Calculated properties

Formula; Case; Method; Remark; Initial-state O 1s binding-energy shift (relative to its element's mean in the defect-free film) [eV]; Initial-state O 1s binding-energy shift (relative to the same atom without the defect) [eV]
amorphous InGaZnO4 with a low mass density of 4.75 g cm⁻³; "O atom (bonded to 1 In and 2 Ga; 2.92 Å from the defect) at interstitial H (charge -1; as H on metal; nearest metals Zn at 1.7 Å, In at 2.1 Å, Zn at 2.9 Å, In at 2.9 Å and Ga at 3.3 Å)"; r²SCAN; "not checked against measurements; a learned potential made the glass; usually not the lowest form at this charge; without the cell's charged background, about 0.2 eV higher per unit of positive charge; with the core hole its sign may differ"; -0.03; -0.09